DFT results

| Crystal | Space group | System | Functional | Remark | Result |
|---|---|---|---|---|---|
| hexagonal lanthanum oxide | P-3m1 | defect pair of a F atom occupying an O lattice site and an Y atom occupying a La lattice site, charge +1, on the O site with 6 La at 2.73 Å, atom: O with 1 Y at 2.20 Å and 3 La at 2.37 to 2.45 Å, 2.2 Å from the defect | r2SCAN ΔSCF | such values missed their lab check | core-level O 1s binding-energy shift (relative to the same site in the perfect crystal) 0.20 eV; core-level O 1s binding-energy shift (relative to the mean over O's sites in the perfect crystal) 0.33 eV; initial-state part of the O 1s shift (relative to the same site in the perfect crystal) 0.11 eV; final-state (screening) part of the O 1s shift (relative to the same site in the perfect crystal) 0.09 eV |
| indium gallium zinc oxide | R3m | Mg atom occupying a Ga lattice site, ordered host, 1×10²⁰ defects per cm³ in charge state -1, excluding free-carrier scattering | r2SCAN + T-matrix and Boltzmann transport | this method missed its lab check on dopants that give free carriers; the defect's scattering is probably a little low; the real, disordered material conducts heat much less well | lattice thermal conductivity at 300 K (along c) 16.8 W/(m K) |
| (2×2) phase of fcc-site O on Ir(111) at 1/4 ML coverage | - | Cl atom (in Cl4Nb; bonded to Nb, and to Ir of the surface; Cl-Nb 2.52 Å, Cl-surface Ir 2.42 Å; one of 2 alike) of reacted NbCl5 (split into Cl4Nb (on Ir and O) and Cl (on Ir)), areal coverage of 0.98 per square nanometer | PBEsol ΔSCF on r2SCAN+rVV10 geometries | not checked against measurements; other products may be lower | core-level Cl 2p3/2 binding-energy shift (relative to Cl bonded to Nb in gaseous NbCl5, a mean over 5 such atoms, after adding the adsorbate-free surface's work function) -1.88 eV |
| 2H-MoTe2 | P63/mmc | interstitial O | DFT-HSE06 | - | distance from the O atom to its nearest neighbour, Mo (charge -1) 2.07 Å |
| acid hydrolysis of the Hf–O bond in the HfO2 cluster model Hf(OH)3-OHf(OH)3 by aqueous H3O⁺ | - | 2 additional explicit water molecules, 1 M etchant, hydrolysis | PBE0-D3(BJ)/SMD//B3LYP-D4 | this method missed its lab check; includes the metal's uptake of water; the metal may hold too few waters; forms with a further bridge, which can be much lower, were left out | Gibbs energy of the reactant complex relative to the separated reactants (25 °C) -89.4 kJ/mol; Gibbs energy of the transition state relative to the separated reactants (Hf-O breaks, 25 °C) -40.3 kJ/mol; Gibbs energy of the product complex relative to the separated reactants (25 °C) -54.9 kJ/mol |
| an Al vacancy near the interface of Si3N4 on the polar faces of Al0.25Ga0.75N | - | 1.4 Å into the Al0.25Ga0.75N from interface 2, the N face, (000-1), of Al0.25Ga0.75N against Si3N4, at a site bonded to 4 N | HISS | one site in one model; includes a wider rearrangement of the stack; not converged with the cell's size; a broken-symmetry spin state; the same calculation in HSE06 missed its lab check | effective correlation energy U (charge -1) 0.43 eV |
| hydroxylated α-Al2O3(0001), with 15.3 bridging OH per nm² | - | reaction O-H* + (O)2SiH(NMe2)* → (O)3SiH* + HNMe2 (later ligand exchange; following O-H* + SiH(NMe2)3 → O-SiH(NMe2)2* + HNMe2 and then O-H* + O-SiH(NMe2)2* → (O)2SiH(NMe2)* + HNMe2; the grafted Si is bonded to two O of the surface), 1.37 nm² cell | transition-state theory on RPBE//r2SCAN+rVV10 | r2SCAN+rVV10 missed its lab check on barriers; a higher saddle may lie on the way | log10 of the rate constant of crossing the barrier in s⁻¹ (100 °C) 2.1; log10 of the rate constant of crossing the barrier in s⁻¹ (200 °C) 4.3; log10 of the rate constant of crossing the barrier in s⁻¹ (300 °C) 5.8; log10 of the rate constant of crossing the barrier in s⁻¹ (400 °C) 6.8 |
| amorphous phase of In-Ga-Zn-O with 2:1:2 cation stoichiometry | - | O atom (bonded to 1 In and 3 Zn; 2.31 Å from the defect) at an O vacancy (charge 0; the missing O was bonded to 1 Ga and 3 Zn; nearest metals Zn at 1.2 Å, Ga at 1.9 Å, Zn at 2.3 Å, Zn at 2.6 Å and Zn at 3.6 Å) | DFT-r2SCAN | such values missed their lab check; a learned potential made the glass | quadrupole coupling C_Q of ¹⁷O 2.33 MHz; field-gradient asymmetry η 0.73 |
| H_i in a-In-Sc-O (In:Sc = 5:1) | - | hydrogen forming a hydroxyl on oxygen bound to In, Sc and In at 2.14, 2.21 and 2.22 Å, closest other O 1.73 Å from H, charge state -1 | DFT-r2SCAN | a learned potential made the glass; this method's wavenumbers just missed their lab check | harmonic O-H stretch wavenumber 3037 cm-1; O-H bond length 0.998 Å; Bader charge of H 0.59 e |
| clean Pd(111) | - | ordered monolayer of the amine C18H39N (R-NH2 → RNH2*, R = octadecyl), molecular coverage 5.09 nm⁻², 1 per periodic cell | rev-vdW-DF2 | not checked against measurements; r2SCAN+rVV10's magnetism here may be an artefact | reaction energy per molecule (from the uncoated surface and the gas, negative if favourable) -2.15 eV; reaction energy per area (from the uncoated surface and the gas, negative if favourable) -10.9 eV/nm²; work function of the uncoated surface 5.60 eV |
| Ge-doped polar orthorhombic Hf0.75Zr0.25O2 (Pca2₁) with Ge on 3.12% of cation sites | - | zero stress, single Hf23Zr8GeO64 SQS, homogeneous polarization switching via the tetragonal phase | r2SCAN+rVV10 | not checked against measurements | switching barrier 44.6 meV per formula unit; energy of the reversed state relative to the start, with the dopants left in place -1.3 meV per formula unit; spontaneous polarization (half the charge switched along c) 49.5 μC/cm² |
| monoclinic HfO2(010) between Mo(110) electrodes with 5.6 more O per nm² | - | interstitial H (4.1 Å into the monoclinic HfO2(010) from the electrode's outer plane; nearest its centre are H at 0.0 Å, Hf at 2.1 Å and Hf at 2.2 Å) in a stack | PBEsol on r2SCAN geometries | atoms' shifts narrowly missed their lab check; one small model of the interface; includes a wider rearrangement of the stack; atoms move off their sites | initial-state O 1s binding-energy shift caused by the defect (one atom 3.4 Å from the defect's centre) -0.01 eV; initial-state O 1s binding-energy shift caused by the defect (one atom 3.5 Å from the defect's centre, the lower in value of 2 sorts there) -0.03 eV; initial-state O 1s binding-energy shift caused by the defect (one atom 3.5 Å from the defect's centre, the higher in value of 2 sorts there) 0.09 eV; initial-state O 1s binding-energy shift caused by the defect (one atom 3.6 Å from the defect's centre) -0.02 eV |